Calculated properties

linear response in PBEsol predicts that La2Th in #164 has a λ of 1.68. PBEsol gives CsAlSi in #129 an e-ph-limited resistivity at 300 K, minimised over current direction of 42.06 uOhm cm, a ratio of the largest to the smallest principal resistivity of 41.52, a ρph(77 K) from Ziman's resistivity formula of 8.62 uOhm cm, a temperature coefficient of the phonon-limited resistivity at 300 K of 0.38 % per K, a Drude relaxation time at 300 K of 14.5 fs and a ħω_p (PBEsol) of 2.33 eV. r²SCAN+rVV10 gives Cr2S3 in R-3c an energy relative to competing phases of 6 meV atom⁻¹. r²SCAN+rVV10 predicts that LiSbP2Se6 in #14 has a ΔHf of -0.38 eV atom⁻¹. r²SCAN+rVV10, from the Fermi surface gives Lu2Ni2Pb in #141 a mean plasma energy ħω_p of 4.64 eV. r2SCAN gives NaSrSb in #194 a net magnetic moment μ of 0.00 μB per atom. DD-r²SCANH with spin-orbit coupling predicts that K4Ge2SiTe6 in #1 has a difference between the lowest direct and fundamental band gaps (E_dir − Eg) in DD-r2SCANH of 0.05 eV. r2SCAN predicts that Nb3Bi2 in I4/mmm has an average volume per atom of 24.1 Å³ per atom. r²SCAN+D4 gives AuOBr in #15 a computed E_gap of 0.22 eV. PBEsol gives Ta2WOs in #225 an e-ph-limited resistivity at 300 K, minimised over current direction of 8.33 uOhm cm, a ratio of the largest to the smallest principal resistivity of 1.00, a ρph(77 K) from Ziman's resistivity formula of 1.19 uOhm cm, a temperature coefficient of the phonon-limited resistivity at 300 K of 0.37 % per K, a Drude relaxation time at 300 K of 35.8 fs and a ħω_p (PBEsol) of 4.05 eV. r²SCAN+rVV10 predicts that Cs3LaI4Br2 in #81 has an average volume per atom of 45.3 Å³ per atom. HSE06, on the structure from r²SCAN, of the electrons alone gives Cs2LiInF6 in #225 a HSE06 refractive index of 1.519 and a birefringence Δn calculated with HSE06 of 0.000. HSE06 predicts that SnAs2Te3I2 in #166 has a computed direct band gap of 0.90 eV. r2SCAN predicts that neodymium niobate in #14 (remark: without LO-TO splitting) has a highest Γ-point phonon frequency of 843 1/cm. r2SCAN gives Li2SrNb2O7 in I4/mmm a r2SCAN-calculated ε_inf of 4.68. r2SCAN gives Rb3NbO4 in Pmn21 a net magnetic moment μ of 0.00 μB per atom. r2SCAN gives NaSn2P2 in #166 a ΔHf of -0.28 eV atom⁻¹. r2SCAN predicts that W4Tc in #87 has a ΔHf of 0.03 eV atom⁻¹. r2SCAN predicts that SrPd3Zn2 in #164 has a crystal density of 7.89 g/cm3, an energy relative to competing phases of 109 meV atom⁻¹, a cohesion energy of 3.41 eV atom⁻¹ and a total DOS at the Fermi energy of 0.36 per eV per atom. Measurements on TlCl (Pm-3m) find a formation enthalpy of -49.37 kcal/mol (298 K). r²SCAN+rVV10 predicts that TlCl in Pm-3m has a ΔHf of -1.21 eV atom⁻¹. r²SCAN, of the electrons alone predicts that monoclinic InGaO3 has a refractive index anisotropy (Δn) of 0.062 and a RI of 1.966. r²SCAN+rVV10 predicts that LaPSeS3 in #110 has an average volume per atom of 25.6 Å³ per atom. an optimally tuned hybrid (PBE-based, with a spin-orbit correction) gives wurtzite-derived Mg2SbN3 in #36 a computed difference between the minimum direct gap and the fundamental gap with the optimally tuned hybrid functional of 0.00 eV. HSE06 gives Li3AlCl6 in #146 a computed direct band gap of 6.56 eV and a crystal density of 1.70 g/cm3. PBEsol gives NaBaAu2Sb2 in #164 a net magnetic moment μ of 0.00 μB per atom. r²SCAN, from the optical spectrum predicts that ZrCu5 in #216 has a conduction-electron plasma energy of 4.07 eV. r2SCAN gives LaRuBN in #129 a computed E_gap of 0.00 eV. an independent-particle absorption spectrum (r²SCAN+rVV10, shifted to G0W0's gap) gives NaReP2 in #194 a birefringence Δn at 1064 nm of 1.099, a refractive index at 1064 nm of 3.90 and a computed offset of the absorption edge above Eg of 0.05 eV. r²SCAN+D4, averaged at 300 K gives AuAlTe2 in #72 a direction-averaged hole mass of 0.40 mₑ. r²SCAN+rVV10, from the optical spectrum gives Ba3N4 in #5 a conduction-electron plasma energy of 3.66 eV. r²SCAN+rVV10 gives Cr2Se2ICl in #25 a ΔHf of -0.94 eV atom⁻¹. full matrix elements in PBEsol, on HSE06's bands gives chalcopyrite copper gallium sulfide in #122 (carriers: electrons) an electron mobility μe (full matrix elements) of 880 cm²/(V s).